Calculations on the gas-phase conversion of Rh(NH2)2F4 to Rh(NH2)3F3 via protonolysis by NH3 with release of HF with ωB97M-V//ωB97X-D3(BJ) (remark: this method missed its lab check on transition metals' reaction enthalpies; spin-contaminated) yield a ΔH of reaction at 298 K of -29.2 kJ mol⁻¹, a Gibbs free energy of the products relative to the reactants at 100 °C and 1 bar of -29.0 kJ mol⁻¹, a Gibbs free energy of the products relative to the reactants at 200 °C and 1 bar of -28.9 kJ mol⁻¹, a Gibbs free energy of the products relative to the reactants at 300 °C and 1 bar of -28.9 kJ mol⁻¹ and a Gibbs free energy of the products relative to the reactants at 400 °C and 1 bar of -29.0 kJ mol⁻¹.

With r2SCAN+rVV10, we obtain for antipolar Pbca-Hf0.5Zr0.5O2 with 6.25% of the host cations replaced by magnesium and 3.12% of the oxygen sites left vacant to compensate (on a (001) polar-phase template at 0% epitaxial strain, in its own energetically favored orientation, one Hf15Zr15Mg2O62 quasirandom configuration) a mean Mg charge state from Bader partitioning, positive for electron loss of 1.77 e, a mean Hf charge state from Bader partitioning, positive for electron loss of 2.73 e, a mean Zr charge state from Bader partitioning, positive for electron loss of 2.69 e and a mean O charge state from Bader partitioning, positive for electron loss of -1.37 e.

With transition-state theory on RPBE//r2SCAN+rVV10, we obtain for the etch step (*Si)2(*SiCl)SiCl + H(g) → (*Si)(*SiCl)SiHCl + *Si• (H• breaking the Si-Si back bond) on Si(100)-(2×1):Cl with one Cl on each dimer atom (1.18 nm^2 surface supercell) (remark: r2SCAN+rVV10 missed its lab check on barriers; semilocal DFT tends to lower or remove radicals' barriers; the saddle may be that of another motion) a log10 of the pseudo-first-order rate constant in s⁻¹ per free site, from the gas at 1 Torr and 25 °C of 2.4, a log10 of the pseudo-first-order rate constant in s⁻¹ per free site, from the gas at 1 Torr and 250 °C of 3.7 and a log10 of the pseudo-first-order rate constant in s⁻¹ per free site, from the gas at 1 Torr and 600 °C of 4.4.

Calculations on a Ga atom (bonded to 4 O at 1.85 to 1.95 Å) in a-Ga-Zn-O (cation ratio Ga:Zn = 5:1) (defect-free, melt-quenched sample 5) with r2SCAN with semicore states (remark: such values missed their lab check; a learned potential made the glass) yield a ⁷¹Ga quadrupolar coupling constant C_Q of 32.3 MHz.

Calculations on interstitial H in amorphous In-Sn-Zn oxide (In:Sn:Zn = 3:1:2) (charge -1, with H bonded to Zn at 1.67 Å, Zn at 1.72 Å, and 2.47 Å from the nearest O) with r2SCAN (remark: a learned potential made the glass; this method's wavenumbers just missed their lab check) yield an ω_max of H (harmonic) of 1595 1/cm and a Bader atomic charge of H of -0.46 e.

Calculations on the reaction TiI4* → TiI3* + I* on Al-terminated Al3Ti(110) precovered with 5.7 C2H5 per nm² (cell cross-section 1.4 nm^2) with harmonic transition-state theory on r2SCAN+rVV10//rev-vdW-DF2 (remark: the same calculation in rev-vdW-DF2 missed its lab check on clean surfaces' barriers; the saddle has no imaginary mode on a rigid slab; the program warned about an electronic state; the layer rearranges into a higher form than its reference, and a lower one may exist; may be too fast, as any rise to the separated fragments isn't counted) yield a lg(k_fwd/s⁻¹) at 200 °C of 4.5, a lg(k_fwd/s⁻¹) at 300 °C of 5.8, a lg(k_fwd/s⁻¹) at 400 °C of 6.8 and a log10 of the reactive sticking coefficient at 300 °C, neglecting site blocking by the layer of -7.4.

With ωB97M-V//r2SCAN+rVV10, we obtain for F2 adsorbed on hydroxylated monoclinic HfO2(001), with 7.6 bridging OH per nm² (coverage 0.95 per nm², intact) (remark: not checked against measurements; at best metastable, as a reacted form is lower in r2SCAN+rVV10) an adsorption energy E_ads (negative = exothermic) of 0.02 eV.

With transition-state theory on RPBE with rev-vdW-DF2's prefactor, we obtain for Pb_1 on clean RuAl(110) (remark: the same calculation in r2SCAN+rVV10 missed its lab check on barriers; the prefactor is assumed, and may be tenfold off) a rate constant k_hop(25 °C) per path, easiest direction of 180000 s⁻¹, a rate constant k_hop(100 °C) per path, easiest direction of 5.3e+06 s⁻¹, a rate constant k_hop(250 °C) per path, easiest direction of 2.4e+08 s⁻¹ and a rate constant k_hop(400 °C) per path, easiest direction of 2e+09 s⁻¹.

Calculations on the reactant complex (RC) of the protolysis Sn(CH3)2(OH)2(g) + H2O(g) → Sn(CH3)(OH)3(g) + CH4(g) (spin-zero state) with ωB97X-D3(BJ) yield a ΔS with respect to the free reactants at 298 K and 1 bar of -132.3 J/(mol K) and a Hirshfeld charge of the first reactant fragment of 0.01 e.

With r2SCAN on HSE06 geometries, we obtain for a silicon substitutional on boron in boron nitride in No. 216 (charge 0, spin 1/2, about C3v symmetry, nucleus: N with 3 B at 1.58 Å and 1 Si at 1.69 Å, 1.69 Å from the atom with the most spin) (remark: this charge is never the stable one; the cell is far too small for this state; in a test radical the isotropic part was over 25% off the all-electron value) a ¹⁴N Fermi contact hyperfine constant of 23.6 MHz and a ¹⁴N anisotropic hyperfine constant b (A∥ = a + 2b) of 0.07 MHz.

Calculations on the reaction SiFI2* → SiFI* + I* on Si-terminated ZrSi2(021) (axes c < a < b) with optB88-vdW//rev-vdW-DF2 (remark: not checked against measurements) yield a ΔE_rxn (species adsorbed separately) of -0.88 eV.

With rev-vdW-DF2, we obtain for an ordered monolayer of the amine C18H39N (R-NH2 → RNH2*, R = octadecyl) on bare Ag(111) (3.97 molecules per nm², 2 per cell) (remark: not checked against measurements; not every molecule is bonded to the surface) an energy change per molecule on reaction of the gas with the uncoated surface (negative if energy is released) of -1.91 eV and an area-normalized reaction energy with respect to the uncoated substrate and the vapor (negative values favorable) of -7.6 eV/nm².

With r2SCAN with half a core hole, we obtain for an O atom (neighbours Zn at 1.93 Å (which has 5 O), In at 2.12 Å (5 O), In at 2.14 Å (6 O), In at 2.36 Å (6 O)) in amorphous In-Ga-Zn-O (In:Ga:Zn = 3:1:2) (defect-free quenched configuration #7, spectral broadening 1 eV, measured ZnO peak used as the energy calibration standard) (remark: such values missed their lab check; a learned potential made the glass) an O K-edge onset energy (σ = 0.25 Mb) of 531.58 eV, a center of mass of the O K-edge XAS spectrum between 528 and 548 eV of 538.77 eV, an E_peak (O K-edge XAS, peak 1 of 4) of 533.2 eV, an energy of the 2nd of 4 peaks in the O K-edge XANES of 535.0 eV, an energy of the 3rd of 4 absorption maxima at the oxygen K edge of 539.4 eV and an E_peak (O K-edge XAS, peak 4 of 4) of 546.8 eV.

Calculations on the reaction GaCl3(g) + NH2* → NH(GaCl2)* + HCl(g) (exchange with a surface group; the two bonds swap partners) at a surface Ga atom on otherwise uncovered (10-10) surface of GaN (adjacent N-H group, surface supercell of 1.32 nm²) with r2SCAN+rVV10 (remark: other bonds change too) yield a ZPE contribution to the overall reaction energy, with reactants and products both at infinite separation of -0.13 eV.

With r2SCAN, we obtain for a gallium arsenide(111) slab in No. 216 (relaxed 1×1 slab with Ga and As terminations, thickness 19.6 Å, interlayer spacing at the cut 2.46 Å, Ga-terminated side, As at a depth of 0.76 Å from the outermost atom) (remark: may depend on the slab's thickness) a vertical shift from the bulk lattice site (positive towards the vacuum) of 0.06 Å, a lateral atomic relaxation from the bulk-truncated position of 0.00 Å, a q_Bader of -0.72 e, a minimum As-Ga distance of 2.436 Å and a local magnetic moment of 0.06 μ_B.

With r2SCAN+rVV10, we obtain for one Ta atom on free-standing monolayer 1H-MoS2 with one S vacancy in the upper face, at 4% biaxial tension (at the transition state for passing through) a signed height from the midplane of the layer, positive above of 0.04 Å, a QTAIM charge of Ta of 1.48 e, a Hirshfeld spin population of Ta, N↑ − N↓ of 0.04 μ_B, a N↑ − N↓ of 1 μ_B, a minimum Ta–S distance of 2.38 Å and a minimum Ta–Mo distance of 2.51 Å.

Calculations on the reaction MoOCl4* → MoCl4* + O* on Mo(321) precovered with 7.2 CO per nm² (1.11 nm² cell) with r2SCAN+rVV10//rev-vdW-DF2 (remark: the same calculation in rev-vdW-DF2 missed its lab check on clean surfaces' barriers; the saddle has no imaginary mode on a rigid slab; the layer rearranges into a higher form than its reference, and a lower one may exist; the clean surface's value is doubtful; further bonds break past the saddle) yield a coverage-induced shift of the transition-state energy from its clean-surface value, both relative to the gas phase of 2.64 eV.

Calculations on Rh(hfac)(CO)2 adsorbed on Rh(211) precovered with 1.1 hfac per nm² (1.78 nm² cell, hfac: hexafluoroacetylacetonate) with rev-vdW-DF2 (remark: this method missed its lab check on clean surfaces) yield an E_ads (negative if bound) of -3.35 eV.

With r2SCAN on HSE06 geometries, we obtain for Al on Zr's site next to Sc on Hf's site in HfZrO4 in Pc (polar orthorhombic phase, Hf and Zr in alternate (001) planes, charge -1, spin 1/2, about C1 symmetry, nucleus: Sc with 7 O at 2.04 to 2.41 Å, part of the defect, 2.41 Å from the atom with the most spin) (remark: transition-metal guests' couplings missed their lab check; this charge is never the stable one) a Fermi contact hyperfine coupling of ⁴⁵Sc of -5.72 MHz and a ⁴⁵Sc dipolar hyperfine coupling constant T (A_∥ = a_iso + 2T) of 0.85 MHz.

With r2SCAN, we obtain for a Ga atom (bonded to 4 O; 2.72 Å from the defect) at interstitial H (charge +1; as a hydroxyl; nearest metals Ga at 2.3 Å, In at 2.6 Å, Ga at 2.7 Å, In at 2.9 Å and In at 2.9 Å) in a-In-Ga-O (cation ratio In:Ga = 1:5) (remark: such values missed their lab check; a learned potential made the glass; the sign means little, as η is near 1) a ⁷¹Ga quadrupolar coupling constant C_Q of -23.3 MHz and a quadrupolar asymmetry parameter η_Q of 1.

Calculations on a Cl atom (bonded to Si; Cl-Si 2.23 Å) of intact adsorbed Si2Cl6 on clean (100) surface of germanium with p(2×2) ordering of buckled dimers (adsorbed at an areal density of 0.78/nm²) with r2SCAN ΔSCF on r2SCAN+rVV10 geometries (remark: not checked against measurements; at best metastable, as a reacted form is lower) yield a ΔBE(Cl 2p3/2) vs. Cl bonded to Si in Si2Cl6(g) of -3.58 eV, an initial-state term of ΔE_B(Cl 2p3/2) relative to Cl attached to Si in Si2Cl6 gas of -1.44 eV and a final-state effect on the Cl 2p3/2 core-electron binding energy shift from Cl bonded to Si in gaseous Si2Cl6 of -2.14 eV.

With B2GP-PLYP-D3(BJ)//ωB97X-D3(BJ), we obtain for gaseous Co(vtms)(CO)(NO) (name: carbonyl(nitrosyl)(vinyltrimethylsilane)cobalt) (remark: not checked against measurements) a first vertical ionization energy of 7.78 eV, an adiabatic IE with rearrangement upon ionization of 7.40 eV and a negative-ion vertical detachment energy of 1.18 eV.

Calculations on SiH3N(CH3)2 adsorbed on Ru/Si-terminated CsCl-type RuSi(110) precovered with 4.1 N(CH3)2 per nm² (cell cross-section 0.97 nm^2) with rev-vdW-DF2 (remark: the surface itself rearranges; the layer rearranges into a higher form than its reference, and a lower one may exist; a pose with a barely broken bond is lower; an adsorbed state may be short-lived) yield a net adsorbate charge (Bader partitioning of the electron density) of 0.05 e, a ΔΦ (after minus before adsorption) of 0.38 eV and a largest harmonic frequency of the adsorbed species of 2997 1/cm.

Calculations on a silicon-on-nitrogen antisite neighboring a titanium substitutional on silicon in β-silicon nitride (charge 0, spin 1/2, on the N site with 3 Si at a mean 1.73 Å, about Cs symmetry, nucleus: Si with 4 N at 1.72 to 1.73 Å, 3.53 Å from the atom with the most spin, mean of 2 alike) with HSE06 (remark: the isotropic part lacks core polarization) yield a smallest-magnitude principal value of the ²⁹Si hyperfine tensor of -12.2 MHz, a ²⁹Si principal hyperfine coupling constant (intermediate in magnitude) of -12.8 MHz and a ²⁹Si principal hyperfine coupling constant of largest magnitude of -14.4 MHz.